formula & symmetry & system & theory & result \\
\hline
ordered Ta1.5Nb0.5Se8I & F222 & uniaxial ε_[001] = +2%, ε_⊥ = 0 & DFT (PBEsol) & average distance from each atom to its closest neighbor 2.524 Å; shortest Ta–neighbor distance in the first coordination shell 2.581 Å; first-shell Ta bond distance (max.) 2.705 Å \\
ordered WS1.5Se0.5 & - & ultrathin sheet & DFT (PBEsol) & average distance from each atom to its closest neighbor 2.418 Å; z_max − z_min of the atomic positions 3.290 Å; cell length a 3.177 Å; b 5.497 Å; mean W-site bond distance (CN = 10) 2.724 Å \\
intermetallic Ta6RhPt & P4/mmm & in the unit cell of W6RhPt & DFT (r2SCAN) & average distance from each atom to its closest neighbor 2.790 Å; mean Ta-site bond distance (CN = 12) 2.801 Å \\
Bi2S3 & R-3m & +2% uniaxial strain along [11-20], other dimensions held & PBE+D3(BJ) & average distance from each atom to its closest neighbor 2.777 Å; shortest S–neighbor distance in the first coordination shell 2.729 Å; first-shell S bond distance (max.) 2.982 Å \\